First-principles data

crystal; symmetry; system; functional; remark; result
β-Si3N4(0001) surface terminated with 6.0 OH and 6.0 NH per nm²; -; band of the Si-O stretch of OH bonded to Si (one mode per cell) at the reacting site after the step O-H* + SiMe3(NMe2) → O-SiMe3* + HNMe2, 1.5 nm² supercell; rev-vdW-DF2; the product may have lower forms; average interatomic distance in the bonds that stretch 1.646 angstrom
a free-standing (11-20) film of 10 cation layers cut from wurtzite (P63mc) AlN; -; with 4 H2O taken up on each face per 27 Å² cell; one-shot HSE06 on r2SCAN+rVV10 orbitals and geometries; "this method missed its lab check; some molecules are loosely bound and turn easily; sensitive to the arrangement of H; the k-mesh can miss a band edge"; ionization energy from the bulk VBM averaged over both surfaces 6.54 eV
gas-phase dissociative electron attachment e⁻ + Mg(OH)(acac) → Mg(acac) + OH⁻; -; acac: acetylacetonato; B2GP-PLYP-D3(BJ)//ωB97X-D3(BJ); not checked against measurements; 0 K thermochemical threshold energy 3.14 eV
SiH2I2 + SiHCl → SiH2ClSiHI2 (insertion, gas phase); -; -; transition-state theory with Eckart tunneling on r2SCAN-D4//ωB97X-D3(BJ); "the same calculation in ωB97M-V missed its lab check on rates; may be far slower at low pressure"; "log10 k_HPL at 100 °C (k in cm³/molecule/s) -10.5; log10 k_HPL at 200 °C (k in cm³/molecule/s) -11.3; log10 k_HPL at 300 °C (k in cm³/molecule/s) -11.9; log10 k_HPL at 400 °C (k in cm³/molecule/s) -12.2"
amorphous Ga-Zn-O with Ga:Zn = 1:5; -; O atom (neighbours Zn at 1.87 Å (which has 4 O), Zn at 1.91 Å (4 O), Zn at 2.01 Å (4 O), Zn at 2.02 Å (4 O)), quenched structure 6, no defects, broadening of 1 eV, energy axis shifted so the ZnO peak matches experiment; r2SCAN with half a core hole; "such values missed their lab check; a learned potential made the glass"; "leading-edge position of the O K-edge XAS at σ_abs = 0.25 Mb 532.00 eV; center of mass of the O K-edge XAS spectrum between 528 and 548 eV 539.06 eV; X-ray absorption peak energy E_p (O K edge, 1st of 3 peaks) 537.1 eV; O K-edge absorption peak energy (2nd of 3 peaks) 540.9 eV; O K-edge photoabsorption peak location (no. 3 of 3) 542.8 eV"
unmodified ruthenium (10-10); -; ordered monolayer of the carboxylic acid C5H10O2 (R-COOH → RCOO* + ½ H2, R = butyl), molecules packed at 4.36 per nm², 1 to a cell; BEEF-vdW on rev-vdW-DF2 geometries; "this kind of calculation missed its lab check; such changes were mostly too negative"; coating-induced work function change -1.26 eV
α-cristobalite SiO2(101) terminated by 4.9 non-geminal single silanol groups per nm²; -; "reaction O-SbCl2* + H → O-SbCl* + HCl (ligand's removal by a hydrogen atom; following O-H* + SbCl3 → O-SbCl2* + HCl; the grafted Sb is bonded to one O of the surface), surface cell area 1.63 nm²"; r2SCAN+rVV10; -; "R(H-Cl) in the transition-state geometry, new bond 1.79 angstrom; TS bond length of the Sb–Cl bond that is cleaved 2.52 angstrom; lower bound on the imaginary frequency of the transition state 415 cm⁻¹"
tetragonal P42/nmc ZrO2 with Sr and Nb substituting 6.25% and 12.5% of the cations, respectively; -; 0 GPa, Zr26Nb4Sr2O64 quasirandom supercell, single configuration; r2SCAN+rVV10; "not checked against measurements; the tetragonal cell is distorted, and is tetragonal only on average"; "arithmetic mean of the Voigt and Reuss bulk moduli 117 GPa; shear modulus (Voigt–Reuss–Hill average) 41 GPa"
freestanding (001)-oriented monoclinic Hf0.5Zr0.5O2 (P21/c) thin film with a thickness of 2 cation layers; -; hafnium planes alternating with zirconium planes, each surface having 2 oxygen atom(s) per 27 Å² cell replaced with 2 fluorine atoms apiece; r2SCAN+rVV10; not checked against measurements; "surface stress σ_s parallel to the 5.11 Å side of the cell (+ tensile, − compressive) -0.45 N/m; surface stress perpendicular to the 5.11 Å cell edge (tensile positive) 0.98 N/m; absolute value of the shear surface stress τ_xy with x parallel to the 5.11 Å lattice vector 0.20 N/m"
amorphous In-Ga-Zn oxide (In:Ga:Zn = 5:1:6); -; Zn atom (bonded to 5 O at 1.99 to 2.27 Å) (the higher in coupling of 2 such), defect-free, quenched sample 6; r2SCAN with semicore states; "such values missed their lab check; a learned potential made the glass"; zinc-67 quadrupolar coupling C_Q 14.6 MHz
Ta5N6; P63/mcm, hexagonal; antimony interstitial (Sb_i); optB86b-vdW on r2SCAN geometries; "not checked against measurements; it pushes an atom of Ta off its site"; E_sol(Sb) vs. bulk Sb 6.79 eV
gaseous GaH2(PH3); -; name: dihydrido(phosphine)gallium; binary-encounter-Bethe (BEB) theory on G0W0 levels//ωB97X-D3(BJ); not checked against measurements; "electron-impact total ionization cross section (TICS) at 8 eV 0.321 Å²; electron-impact total ionization cross section (TICS) at 10 eV 0.787 Å²; electron-impact total ionization cross section (TICS) at 12 eV 1.48 Å²; electron-impact total ionization cross section (TICS) at 15 eV 2.69 Å²; electron-impact total ionization cross section (TICS) at 20 eV 5.01 Å²; electron-impact total ionization cross section (TICS) at 30 eV 7.79 Å²"
hydroxylated (0001) surface of hexagonal La2O3 with 10.0 OH groups per nm²; -; "reaction O-AlEt2* + H2O → O-AlEt(OH)* + C2H6 (co-reactant's ligand exchange; following O-H* + AlEt3 → O-AlEt2* + C2H6; the grafted Al is bonded to one O and one OH of the surface), surface cell area 1.20 nm²"; r2SCAN+rVV10; the saddle covers only a later part of the step; "ZPE correction to the activation barrier, relative to the adsorbed state -0.07 eV; zero-point vibrational energy (ZPVE) correction to the TS energy, relative to the separated reactants 0.04 eV"
CuAl2; I4/mcm, tetragonal; random substitution of aluminum by magnesium, mean over directions with stationary atoms, defect-to-lattice-site ratio 11.9:100, or 18% of the aluminum positions; r2SCAN + Kubo-Greenwood on PBEsol geometries; -; "residual resistivity ρ_0 21.3 micro-ohm cm; ρ_res/c (c = defect concentration) 1.8 μΩ cm per % of sites"
surface-hydroxylated (0001) α-Al2O3 (areal density of bridging OH = 15.3 nm⁻²); -; "C atom (in a molecule with no bond to the surface; bonded to 2 C and 2 Co) of intact adsorbed dicobalt hexacarbonyl tert-butylacetylene, adsorbed at an areal density of 0.73/nm²"; r2SCAN on r2SCAN+rVV10 geometries; -; "initial-state Bader charge of C (no core hole) -0.23 e; net Bader charge of the core-ionized carbon atom, core-hole charge included -1.22 e; increase in the adsorbate's Bader electron population with the core hole (an overestimate of the charge transfer) 0.07"
W(CO)6 adsorbed on H-terminated 4H-SiC(0001), with one H on each top Si atom; -; non-dissociative adsorption, θ = 1.02 nm⁻²; ωB97M-V//r2SCAN+rVV10; not checked against measurements; adsorption energy E_ads (negative = exothermic) -0.37 eV
N(CH3)2(ads) → CH3NCH2(ads) + H(ads) on Al-terminated NiAl(100); -; -; harmonic transition-state theory on optB88-vdW//rev-vdW-DF2; "the same calculation in rev-vdW-DF2 missed its lab check on barriers; the barrier may be too low, as DFT didn't follow the whole path"; "log10 of the forward rate constant in s⁻¹ at 200 °C 5.8; log10 of the forward rate constant in s⁻¹ at 300 °C 7.1; log10 of the forward rate constant in s⁻¹ at 400 °C 8.1; log10 k_b (s⁻¹ per site, unit coverages) at 300 °C 1.2"
the reaction RhCl(CO)2* → Rh(CO)2* + Cl* on Si-terminated MnP-type RhSi(011) (axes b < a < c) precovered with 12.6 H per nm²; -; 1.58 nm² cell; rev-vdW-DF2; the layer rearranges into a higher form than its reference, and a lower one may exist; "d(Rh–Cl) at the transition state for the bond being cleaved 3.03 angstrom; ν_imag of the transition state (magnitude, slab frozen) 74 cm⁻¹; q_Bader(ads) at the TS -0.97 e; ΔE_ZPE‡ for the forward reaction -0.03 eV"
aqueous Si–Si hydrolysis of the silicon model cluster Si(SiH3)(OH)2–SiH3; -; extra explicit H2O: 6, medium: pure water, mechanism: associative; ωB97M-V/C-PCM//B3LYP-D4; this method missed its lab check; "largest free energy barrier at 25 °C measured from the reactants or any preceding minimum 86.6 kJ mol⁻¹; log₁₀(k_TST/s⁻¹) per bond (pure H₂O, 25 °C) -2.4"
perovskite BaZrO3 with 2 Nb for Zr and 1 Ba vacancy in 8 formula units; -; lowest arrangement found, stress-free, space group R-3m, pseudocubic axes a ≤ b ≤ c; DFT (LDA); the same calculation in PBEsol on the r2SCAN+rVV10 structure missed its lab check; "optical dielectric constant along the a axis 5.10; ε_∞ along b 5.10; high-frequency dielectric constant along c 5.10"
amorphous InGaZnO4 with a surface OH density of 6.9 nm⁻²; -; "Al atom (in C2H5Al; bonded to C, and to 3 O of the surface) of the adsorbed product of the step O-H* + O-AlEt2* → (O)2AlEt* + C2H6 (earlier: AlEt3 monomer binds at O-H and loses Et as C2H6), adsorbed at an areal density of 0.86/nm²"; HSE06 ΔSCF on r2SCAN+rVV10 geometries; "not checked against measurements; one small patch, and a learned potential made the glass; the surface is metastable, as it has a lower form; the product may have lower forms"; Al 2p3/2 core-level shift (CLS) referenced to Al with 3 bonded C neighbors in the isolated AlEt3 molecule -0.91 eV
a single Bi adatom at a B step (with a triangular microfacet) of Ag(111); -; -; RPBE; the same calculation in r2SCAN+rVV10 missed its lab check on metal adatoms; step-foot adsorption energy, E_ads = E(slab+atom) − E(slab) − E(atom) -2.476 eV
Mo; Im-3m, cubic; substitutional Al-S pair (both on Mo sites), 108-site cell, d = 5.11 Å (sites 5.23 Å apart), no host neighbours in common; DFT (r2SCAN); -; "minimum S-Mo distance 2.55 angstrom; displacement of S from the ideal lattice site 0.21 angstrom"
otherwise Cl-saturated Ge(001)(2×1); -; reaction Cl* + H* → HCl(g) (recombinative desorption) at the two atoms of one dimer (Ge-Cl and Sn-H), surface cell area 2.56 nm²; HSE06-D3(BJ)//r2SCAN+rVV10; not checked against measurements; "energy change of reaction, final state = separated products 1.48 eV; ΔE(ads. products), pre-desorption reaction energy 0.79 eV; desorption energy of the volatile product 0.70 eV"
Nb at the Cu(111)/TaN(0001) coincidence interface with N-terminated WC-type TaN; -; one solute per 0.66 nm² of interface, lattice-matched at 4:3 surface cells with a 30° twist, mismatch strain of -0.6% and -0.6% taken up by TaN; RPBE; "the same calculation in r2SCAN missed its lab check; an idealized interface, with no sites tried inside the TaN; may depend strongly on the coverage; the two sides sheared, so it depends on the coverage; the fracture surfaces are metastable"; Rice-Wang change in work of separation per solute atom, solute on the TaN fracture surface (negative if embrittling) -0.20 eV
unmodified iridium (111); -; ordered monolayer of the phosphonic acid C6H7O3P (R-PO(OH)2 → RPO3H* + ½ H2, R = phenyl), molecules packed at 3.93 per nm², 2 to a cell; BEEF-vdW on rev-vdW-DF2 geometries; "this kind of calculation missed its lab check; such changes were mostly too negative"; coating-induced work function change -1.99 eV
amorphous Ga-Zn-O with Ga:Zn = 5:1; -; "Ga atom (neighbours O at 1.85, 1.87 and 1.92 Å; H at 1.60 Å; nearest metal Ga at 2.80 Å; 1.6 Å from the defect) at an O vacancy holding one H (charge -1; as H on metal; the missing O was bonded to 3 Ga; nearest metals Ga at 1.5 Å, Ga at 1.5 Å, Ga at 1.8 Å, Ga at 3.3 Å and Ga at 3.5 Å)"; HSE06 on r2SCAN geometries; "such values missed their lab check; a learned potential made the glass; metals trap two of the electrons"; "C_Q(⁷¹Ga) -26.3 MHz; EFG asymmetry parameter η 0.53"
ZnS (wurtzite), Cd content 8.33% of cation sites; -; zero stress, single Zn44Cd4S48 SQS, lowest-energy unconstrained switching path found, 48 f.u. reversed; HSE06 on r2SCAN+rVV10 geometries; -; theoretical electronic band gap (at the transition state) 3.33 eV
amorphous In-Ga-O with In:Ga = 1:2; -; "In atom (bonded to 6 O; to 5 O without the defect; 2.77 Å from the defect) at an O vacancy (charge +2; the missing O was bonded to 2 Ga; nearest metals Ga at 1.9 Å, Ga at 2.7 Å, Ga at 2.8 Å, In at 2.8 Å and Ga at 3.1 Å)"; LAK on r2SCAN geometries; "such values missed their lab check, which had only other elements; a learned potential made the glass"; ¹¹⁵In quadrupole coupling C_Q (eQV_zz/h) 116 MHz
W; Pm-3n; Na migration by the vacancy mechanism, on W's site, paired with a vacancy of W; optB86b-vdW on r2SCAN geometries; not checked against measurements; "migration barrier E_m (∥ [010]) 3.27 eV; upper bound on the 3D migration barrier 3.47 eV; highest transition-state energy among the impurity hops, referenced to the ground-state impurity–vacancy complex 2.73 eV; solute–vacancy binding energy (positive = attractive) 1.04 eV"
gaseous Si2Me6; -; name: hexamethyldisilane; binary-encounter-Bethe (BEB) theory on G0W0 levels//ωB97X-D3(BJ); not checked against measurements; electron energy E_max at peak ionization cross section 67 eV
bare wurtzite ZnO(10-10); -; "etch step *ZnBr + *O + HBr(g) → *ZnBr-Br + *O-H, where Br is shared with Zn (HBr splitting its H-Br bond; once the site has reacted with 1 HBr), 1.34 nm² cell"; r2SCAN+rVV10; -; "E_HOMO − E_vac of the slab before reaction -6.03 eV; lowest unoccupied orbital energy of the initial slab on the absolute vacuum scale -4.77 eV; change in surface-normal dipole per cell with products adsorbed vs. the pre-reaction surface (outward positive) -0.22 e Å"